| Crystal | Space group | System | Theory | Remark | Result |
|---|---|---|---|---|---|
| rhombohedral Li$_{4}$AgCuP$_{2}$ | R3m, rhombohedral | - | GGA-PBEsol | doubtful: it includes the strain energy of another functional's geometry | formation energy -0.5 eV per atom |
| monoclinic AlGa$_{5}$P$_{6}$ | Cm, monoclinic | - | TPSS | doubtful: it includes the strain energy of another functional's geometry | formation energy -0.5 eV per atom |
| tetragonal HfZr$_{3}$O$_{8}$ | I$\bar{4}$2m, tetragonal | - | PET-OMat-S (machine-learned potential) | - | volume 11 Å³ per atom |
| tetragonal NaAuO | P4/mmm, tetragonal | - | WC | - | volume 15 Å³ per atom |
| tetragonal La$_{2}$Rh$_{2}$Cd | P4/mbm, tetragonal | - | GGA-PBEsol | - | formation energy -0.6 eV per atom |
| trigonal Cd$_{2}$HgZn$_{3}$Te$_{6}$ | P3m1, trigonal | P3m1 order with 20% unlike pairs | MACE-MPA-0 (machine-learned potential) | - | volume 33 Å³ per atom |
| InAlGa2Se6 | Cm | - | MACE-MPA-0 (machine-learned potential) | - | bulk modulus 45 GPa |
| AgAu3S8 | Amm2 | - | LDA | - | density of states within about 0.4 eV of the Fermi level 0.347 states/eV per atom |
| W3ReS2Se6 | Pm | - | PBE+D3(BJ) | - | volume 19 Å³ per atom |
| Mg5S2Se2Te | I-4m2 | - | optB88-vdW | - | bulk modulus 45 GPa |
| trigonal Bi$_{8}$Se$_{3}$S | P3m1, trigonal | - | r2SCAN+D3(BJ) | - | volume 30 Å³ per atom |
| rhombohedral Cd$_{2}$SeTe | R3m, rhombohedral | - | r²SCAN | doubtful: it includes the strain energy of another functional's geometry | formation energy -0.6 eV per atom |